Calculated properties

1. Ta$_2$LuLaO$_8$ in C2, #5: PBEsol hole mass (harmonic mean over directions) 1.971 m_e, shear modulus (Hill average) 68.33 GPa, Young's modulus (Hill average) 178.9 GPa, highest zone-centre vibration of the computed cell 798.0 cm⁻¹, energy of mixing from LuTaO4 and LaTaO4 in the C2/c structure 19.57 meV/atom, Poisson's ratio (Hill average) 0.309
2. Cu$_5$Co in Cmmm, #65: EAM (force field) volume 11.7 Å³/atom
3. vanadium monoxide (VO) in P4/nmm, #129: r²SCAN-L density of states within about 0.2 eV of the Fermi level 0.715 states/eV per atom, mean Fermi velocity 3.586 10⁵ m/s
4. BeGeN$_2$ in I$\bar{4}$2d, #122, (100) plane strained biaxially by +1.6%: PBEsol lowest optical phonon at the zone centre (negative if imaginary) 251.2 cm⁻¹, mean lattice thermal conductivity at 300 K 72.38 W/(m K), lattice thermal conductivity across the c axis at 300 K 68.14 W/(m K), lattice thermal conductivity along the c axis at 300 K 80.85 W/(m K), mean lattice thermal conductivity at 300 K with a single isotope of each element 88.00 W/(m K)